SG4 run on AuCuIn2Sn4 (P3m1), neutral In-on-Cu antisite, 32-atom cell (remark: doubtful: the cell, or its vacuum, may be too small for this result) finished: density of states within about 0.4 eV of the Fermi level = 0.416 states/eV per atom
PBEsol run on MgCo6Zn6 (C2/m), Rh substituting for Co (site 1 of 2), 1 in 12 finished: density of states within about 0.4 eV of the Fermi level = 0.819 states/eV per atom, spin polarisation near the Fermi level = -53.51 %, net spin moment of the cell = 14.49 μB, largest spin moment on one atom = 1.408 μB
HSE06 run on Sc3Pt7Si4 (P-1), neutral Si-on-Pt antisite (next to 4 Si), 28-atom cell finished: density of states within about 0.4 eV of the Fermi level = 0.308 states/eV per atom
HSE06 run on tetragonal NiGe (P4/nmm), substitutional Cu impurity at the Ni site, site fraction 1/16 finished: density of states within about 0.4 eV of the Fermi level = 0.275 states/eV per atom
PBEsol run on cubic Ni4TiMg (F-43m), substitutional Cu impurity at the Ni site, site fraction 1/16 finished: density of states within about 0.4 eV of the Fermi level = 0.837 states/eV per atom
r2SCAN run on MnP-type PdSi, substitutional Ni impurity at the Pd site, site fraction 1/16 finished: density of states within about 0.4 eV of the Fermi level = 0.267 states/eV per atom
TM run on orthorhombic AlPt4Sc2Ge (Amm2) finished: density of states within about 0.4 eV of the Fermi level = 0.313 states/eV per atom
MS1 run on trigonal Zn2YbAs2 (P-3m1), neutral vacancy on the As sublattice, cell size N_atoms = 30 (remark: doubtful) finished: density of states within about 0.4 eV of the Fermi level = 0.157 states/eV per atom
optB86b-vdW run on Ta5GaB2 (Fmmm), N substituting for B, 1 in 8 finished: density of states within about 0.4 eV of the Fermi level = 0.432 states/eV per atom
r2SCAN+D3(BJ) run on tetragonal CsF2 (I4/mmm) finished: density of states within about 0.4 eV of the Fermi level = 0.564 states/eV per atom
r2SCAN run on tetragonal Ti8N4O (P-4m2), neutral vacancy on the N sublattice (site 3 of 3), cell size N_atoms = 26 finished: density of states within about 0.4 eV of the Fermi level = 0.605 states/eV per atom
PBEsol run on trigonal Co3Ru5 (P3m1), substitutional Mo impurity at the Ru site (site 4 of 5), dopant: Mo, 5% finished: density of states within about 0.4 eV of the Fermi level = 1.054 states/eV per atom, spin polarisation near the Fermi level = -4.77 %, net spin moment of the cell = 12.94 μB, largest spin moment on one atom = 1.416 μB